DFT results

Within rev-vdW-DF2, solid Zn(C9H16NO2)2 (C9H16NO2 has SMILES COCCCN=C(C)C=C(C)[O-]) (molecular solid, P2/c, 2 f.u. per primitive cell) (remark: this method missed its lab check on differences between like compounds; melting and decomposition are ignored; this method overstates metal-organics' vapor pressures, on average over tenfold; a very soft mode may overstate the entropy and pressure; this functional's sublimation energies depend on the pseudopotentials) is found to have a common logarithm of the equilibrium vapor pressure in Pa at 125 °C of 0.2.
solid Cd2(C7H14NS2)4 (C7H14NS2 has SMILES CC(C)N(C(=S)[S-])C(C)C) (molecular solid, P21/c, 2 f.u. per primitive cell) was studied in r2SCAN-D4//rev-vdW-DF2 (remark: the same calculation in rev-vdW-DF2 missed its lab check on differences between like compounds; melting and decomposition are ignored; this method overstates metal-organics' vapor pressures, on average over tenfold), where its common logarithm of the equilibrium vapor pressure in Pa at 25 °C equals -9.8, its common logarithm of the equilibrium vapor pressure in Pa at 225 °C equals 1.7, its common logarithm of the equilibrium vapor pressure in Pa at 275 °C equals 3.2, its common logarithm of the equilibrium vapor pressure in Pa at 325 °C equals 4.5 and its sublimation point at 1 Torr equals 512 K.
solid Fe(C8H7F3NOS)2 (C8H7F3NOS has SMILES Cc1nc(C=C([O-])C(F)(F)F)sc1C) (molecular solid, C2/c, 4 f.u. per primitive cell) was studied in rev-vdW-DF2 (remark: this method missed its lab check on differences between like compounds; melting and decomposition are ignored; this method overstates metal-organics' vapor pressures, on average over tenfold; this functional's sublimation energies depend on the pseudopotentials), where its common logarithm of the equilibrium vapor pressure in Pa at 25 °C equals -8.2, its common logarithm of the equilibrium vapor pressure in Pa at 150 °C equals -0.1, its common logarithm of the equilibrium vapor pressure in Pa at 200 °C equals 1.9, its common logarithm of the equilibrium vapor pressure in Pa at 250 °C equals 3.5 and its sublimation point at 1 Torr equals 479 K.
solid Mg2(C9H20NSi)4 (C9H20NSi has SMILES C[Si](C)(C)[N-]C1CCCCC1) (molecular crystal, sp. gr. P-1, Z(primitive) = 1) was studied in rev-vdW-DF2 (remark: this method missed its lab check on differences between like compounds; melting and decomposition are ignored; this method overstates metal-organics' vapor pressures, on average over tenfold; a very soft mode may overstate the entropy and pressure; this functional's sublimation energies depend on the pseudopotentials), where its common logarithm of the equilibrium vapor pressure in Pa at 25 °C equals -13.5, its common logarithm of the equilibrium vapor pressure in Pa at 225 °C equals 0.5, its common logarithm of the equilibrium vapor pressure in Pa at 275 °C equals 2.4, its common logarithm of the equilibrium vapor pressure in Pa at 325 °C equals 4.0 and its sublimation point at 1 Torr equals 540 K.
Within r2SCAN+rVV10//rev-vdW-DF2, solid V(NMe2)4 (molecular crystal, space group P-1, 4 formula units per primitive cell) (remark: the same calculation in rev-vdW-DF2 missed its lab check on differences between like compounds; melting and decomposition are ignored) is found to have a common logarithm of the equilibrium vapor pressure in Pa at -25 °C of -2.5 and a common logarithm of the equilibrium vapor pressure in Pa at 75 °C of 2.9.
solid Ga2(tmeda)(Me)6 (molecular crystal, space group P21/c, 2 formula units per primitive cell) was studied in rev-vdW-DF2 (remark: this method missed its lab check on differences between like compounds; melting and decomposition are ignored; this method overstates metal-organics' vapor pressures, on average over tenfold; a very soft mode may overstate the entropy and pressure; this functional's sublimation energies depend on the pseudopotentials), where its common logarithm of the equilibrium vapor pressure in Pa at 50 °C equals -0.6 and its common logarithm of the equilibrium vapor pressure in Pa at 100 °C equals 1.9.
Within PBE0-D4//rev-vdW-DF2, solid V(C11H21Si2)2 (C11H21Si2 has SMILES C[Si](C)(C)c1cc[c-]([Si](C)(C)C)c1) (molecular crystal, space group C2/c, 2 formula units per primitive cell) (remark: the same calculation in rev-vdW-DF2 missed its lab check on differences between like compounds; melting and decomposition are ignored; this method overstates metal-organics' vapor pressures, on average over tenfold) is found to have a common logarithm of the equilibrium vapor pressure in Pa at 25 °C of -1.7, a common logarithm of the equilibrium vapor pressure in Pa at 100 °C of 2.4, a common logarithm of the equilibrium vapor pressure in Pa at 150 °C of 4.2, a common logarithm of the equilibrium vapor pressure in Pa at 200 °C of 5.7 and a sublimation point at 1 Torr of 368 K.
solid Ga2(C6H12NO)2(Me)4 (C6H12NO has SMILES CC([O-])=NC(C)(C)C) (molecular crystal, space group P-1, hypothetical packing copied from the Al analogue) was studied in PBE0-D4//rev-vdW-DF2 (remark: the same calculation in rev-vdW-DF2 missed its lab check on differences between like compounds; melting and decomposition are ignored; this method overstates metal-organics' vapor pressures, on average over tenfold; a free molecule has an imaginary mode), where its common logarithm of the equilibrium vapor pressure in Pa at -25 °C equals 0.2.